Computed values

[transition-state theory on rev-vdW-DF2//r²SCAN+rVV10] amorphous SiO2 with 4.1 OH per nm², reaction O-H* + HfCp(NMe2)3 → O-Hf(C5H5)(NMe2)2* + HNMe2 (HfCp(NMe2)3 = (cyclopentadienyl)tris(dimethylamido)hafnium) at a full inhibitor layer of acetic acid (bound by AcOH + OH* → C2H3O2* + H2O; 3.4 per nm²), less one molecule per cell,, 1.45 nm² cell, gas at 10 Pa (remark: not checked against measurements; from a constrained structure, not a true saddle; one patch of a glass that a learned potential made; the slab has a lower form; with estimated vibrations): common logarithm of the net per-site reaction rate in s⁻¹ at 150 °C, competition from other reactions ignored = -3.9, common logarithm of the net per-site reaction rate in s⁻¹ at 250 °C, competition from other reactions ignored = -4.1, common logarithm of the net per-site reaction rate in s⁻¹ at 350 °C, competition from other reactions ignored = -4.2
[transition-state theory on optB88-vdW//r²SCAN+rVV10] amorphous Si3N4 with surface densities of 4.3 NH2 and 4.3 NH per nm², reaction tBuCOOH → O2CtBu* + H* (by O-H scission, opening one of the surface's Si-N bonds; tBuCOOH = pivalic acid), 1.16 nm² cell, gas at 10 Pa (remark: r2SCAN+rVV10 missed its lab check on sticking probabilities; its edge-sharing tetrahedra may be unusually reactive; one patch of a glass that a learned potential made; the product can fall back, so it assumes a further step that takes 1 s; the slab has a lower form): common logarithm of the net per-site reaction rate in s⁻¹ at 150 °C, competition from other reactions ignored = 2.9, common logarithm of the net per-site reaction rate in s⁻¹ at 250 °C, competition from other reactions ignored = -0.2, common logarithm of the net per-site reaction rate in s⁻¹ at 350 °C, competition from other reactions ignored = -2.3, common logarithm of the net per-site reaction rate in s⁻¹ at 450 °C, competition from other reactions ignored = -3.8